{"compound": "clean TiN (100) facet", "system": "reaction MoO2Cl2 → MoO2Cl* + Cl* at a full inhibitor layer of butanoic acid (bound by nPrCOOH → C4H7O2* + ½ H2; 5.6 per nm²), supercell area 1.78 nm², p_gas = 10 Pa", "method": "transition-state theory on rev-vdW-DF2//r²SCAN+rVV10", "remark": "not checked against measurements; from a constrained structure, not a true saddle; its electronic state is in doubt; with estimated vibrations", "log10 of the fraction of impinging molecules that react at 400 °C": -27.6}
{"compound": "disordered RuO2 layer on Ru(0001), with 3.8 OH per nm² (a model of ruthenium's native oxide)", "system": "reaction HfCl4 → HfCl3* + Cl* at a full inhibitor layer of pyridine (bound by pyridine → pyridine*; 1.9 per nm²), 1.57 nm² cell, gas at 10 Pa", "method": "transition-state theory on rev-vdW-DF2//r²SCAN+rVV10", "remark": "not checked against measurements; an upper limit; its electronic state is in doubt; one patch of a glass that a learned potential made; the reference layer relaxed to a lower form; with estimated vibrations", "log10 of the fraction of impinging molecules that react at 250 °C": 0.0}
{"compound": "hydroxylated SiO2(101) in the α-cristobalite phase with 4.9 single (Q³) silanol sites per nm²", "system": "reaction O-H* + Hf(NEtMe)4 → O-Hf(NEtMe)3* + HNEtMe (Hf(NEtMe)4 = tetrakis(ethylmethylamido)hafnium), supercell area 1.63 nm², p_gas = 10 Pa", "method": "transition-state theory on HSE06-D3(BJ)//r²SCAN+rVV10", "remark": "r2SCAN+rVV10 missed its lab check on sticking probabilities; an upper limit; no saddle was found", "log10 of the fraction of impinging molecules that react at 250 °C": 0.0}
{"compound": "hydroxylated m-ZrO2(-111) with 4.5 bridging OH/nm²", "system": "reaction MoCl5 → MoCl4* + Cl* at a full inhibitor layer of butanal (bound by butanal + H* → C4H9O*; 3.0 per nm²), less one molecule per cell,, supercell area 1.33 nm², p_gas = 10 Pa", "method": "transition-state theory on rev-vdW-DF2//r²SCAN+rVV10", "remark": "not checked against measurements; an unconfirmed saddle; the true top may be higher; with estimated vibrations", "log10 of the fraction of impinging molecules that react at 400 °C": 0.0}
{"compound": "bare Ru(0001) surface", "system": "reaction RuO4 → RuO3* + O* at a full inhibitor layer of ethanethiol (bound by EtSH → C2H5S* + ½ H2; 6.3 per nm²), supercell area 1.57 nm², p_gas = 10 Pa", "method": "transition-state theory on r²SCAN+rVV10", "remark": "not checked against measurements; each molecule is taken to wait as the bound ion; from a constrained structure, not a true saddle; the inhibitors move aside, over an unknown barrier; the rate leaves out the wait in a deeper state, so may be far too fast; the top may be a constrained point on the way into the layer; with estimated vibrations", "log10 of the fraction of impinging molecules that react at 250 °C": -0.7}
{"compound": "amorphous Si3N4 with 4.3 NH2 and 4.3 NH per nm²", "system": "reaction N-H* + Ru(EtCp)(NC4H4) → N-Ru(EtCp)* + pyrrole (Ru(EtCp)(NC4H4) = (ethylcyclopentadienyl)(pyrrolyl)ruthenium), 1.16 nm² cell, gas at 10 Pa", "method": "transition-state theory on rev-vdW-DF2//r²SCAN+rVV10", "remark": "this method missed its lab check on sticking probabilities; its edge-sharing tetrahedra may be unusually reactive; one patch of a glass that a learned potential made; the slab has a lower form", "log10 of the fraction of impinging molecules that react at 250 °C": -9.0}
{"compound": "a-MoO3 with 4.1 OH/nm² (Mo native oxide model)", "system": "reaction O-H* + Ru(EtCp)(dmpd) → O-Ru(EtCp)* + Hdmpd (Ru(EtCp)(dmpd) = (2,4-dimethylpentadienyl)(ethylcyclopentadienyl)ruthenium), supercell area 1.46 nm², p_gas = 10 Pa", "method": "transition-state theory on rev-vdW-DF2//r²SCAN+rVV10", "remark": "this method missed its lab check on sticking probabilities; an upper limit; from a constrained structure, not a true saddle; one patch of a glass that a learned potential made; with estimated vibrations", "log10 of the fraction of impinging molecules that react at 250 °C": -4.0}
{"compound": "θ-TaN(0001), with a full layer of NH in the places of the next N", "system": "reaction N-H* + MoO2Cl2 → N-MoO2Cl* + HCl, supercell area 0.89 nm², p_gas = 10 Pa", "method": "transition-state theory on optB88-vdW//r²SCAN+rVV10", "remark": "r2SCAN+rVV10 missed its lab check on sticking probabilities; its electronic state is in doubt; with estimated vibrations", "log10 of the fraction of impinging molecules that react at 250 °C": -6.7}
{"compound": "amorphous HfO2 with 6.7 OH per nm²", "system": "reaction O-H* + Hf(NMe2)4 → O-Hf(NMe2)3* + HNMe2 (Hf(NMe2)4 = tetrakis(dimethylamido)hafnium) at a full inhibitor layer of 1,2-ethanedithiol (bound by ethanedithiol + OH* → C2H5S2* + H2O; 3.3 per nm²), less one molecule per cell,, 1.19 nm² cell, gas at 10 Pa", "method": "transition-state theory on r²SCAN+rVV10", "remark": "not checked against measurements; from a constrained structure, not a true saddle; one patch of a glass that a learned potential made; with estimated vibrations", "log10 of the fraction of impinging molecules that react at 250 °C": 0.0}
{"compound": "bare Mo(110) surface", "system": "reaction [C8H17O3P]H* + MoCl5 → [C8H17O3P]MoCl4* + HCl at a full inhibitor layer of octylphosphonic acid (bound by OctPO3H2 → PC8H18O3* + ½ H2; 5.9 per nm²), supercell area 1.54 nm², p_gas = 10 Pa", "method": "transition-state theory on optB88-vdW//r²SCAN+rVV10", "remark": "not checked against measurements; from a constrained structure, not a true saddle; with estimated vibrations", "log10 of the fraction of impinging molecules that react at 400 °C": -58.5}
{"compound": "bare W(110) surface", "system": "reaction Mo(PhEt)2 → C16H19Mo* + H* (by C-H scission; Mo(PhEt)2 = bis(ethylbenzene)molybdenum) at a full inhibitor layer of aniline (bound by aniline → C6H6N* + ½ H2; 2.7 per nm²), supercell area 1.48 nm², p_gas = 10 Pa", "method": "transition-state theory on r²SCAN+rVV10", "remark": "not checked against measurements; a structure isn't fully relaxed; with estimated vibrations", "log10 of the fraction of impinging molecules that react at 250 °C": -5.9}
{"compound": "bare Co(0001) surface", "system": "reaction [C4H9S]* + CoCp2 → C5H5* + [C4H9S]Co(C5H5) (CoCp2 = bis(cyclopentadienyl)cobalt) at a full inhibitor layer of butanethiol (bound by BuSH → C4H9S* + ½ H2; 6.1 per nm²), supercell area 1.47 nm², p_gas = 10 Pa", "method": "transition-state theory on optB88-vdW//r²SCAN+rVV10", "remark": "not checked against measurements; a structure isn't fully relaxed; an inhibitor lifts off the surface, over an unknown barrier; from a constrained structure, not a true saddle; with estimated vibrations", "log10 of the fraction of impinging molecules that react at 250 °C": -47.1}
{"compound": "(0001)-oriented wurtzite ZnO with a hydroxyl-terminated surface carrying 5.6 bridged OH groups/nm²", "system": "reaction [C6H6N]* + MoCl5 → Cl* + [C6H6N]MoCl4 at a full inhibitor layer of aniline (bound by aniline + OH* → C6H6N* + H2O; 4.9 per nm²), less one molecule per cell,, supercell area 1.44 nm², p_gas = 10 Pa", "method": "transition-state theory on r²SCAN+rVV10", "remark": "not checked against measurements; from a constrained structure, not a true saddle; the polar slab has an unscreened field; the reference layer relaxed to a lower form; with estimated vibrations", "log10 of the fraction of impinging molecules that react at 400 °C": -7.2}
{"compound": "Si(100)-(2×1), with one Cl on each dimer atom", "system": "reaction RuO4 → RuO3* + O* (opening one of the surface's Si-Si bonds, with one of its O inserted into a bond of the surface), 1.18 nm² cell, gas at 10 Pa", "method": "transition-state theory on r²SCAN+rVV10", "remark": "this method missed its lab check on sticking probabilities; a higher saddle may lie on the way; a lower, reacted state exists; a structure isn't fully relaxed", "log10 of the fraction of impinging molecules that react at 250 °C": 0.0}
{"compound": "bare C54 TiSi2(001) surface", "system": "reaction C5H7O2* + H2O → Hacac + OH* at a full inhibitor layer of acetylacetone (enol) (bound by Hacac → C5H7O2* + H*; 2.6 per nm²), supercell area 1.57 nm², p_gas = 10 Pa", "method": "transition-state theory on rev-vdW-DF2//r²SCAN+rVV10", "remark": "r2SCAN+rVV10 missed its lab check on layers' densities and losses; the slab has a lower form", "log10 of the fraction of impinging molecules that react at 250 °C": -10.4}